Computed values

formula; symmetry; method; refractive index; birefringence
PbNi(BO3)2; R-3; HSE06, on the structure from r²SCAN+U, of the electrons alone, at long wavelengths; 2.020; 0.160
La2W2O9; No. 14; r²SCAN, of the electrons alone, at long wavelengths; 2.168; 0.122
Gd5Y3O12; No. 5; HSE06, on the structure from r²SCAN, of the electrons alone, at long wavelengths; 1.916; 0.003
Lu2NiMnO6; P21/c; HSE06, on the structure from r²SCAN+U, of the electrons alone, at long wavelengths; 2.302; 0.060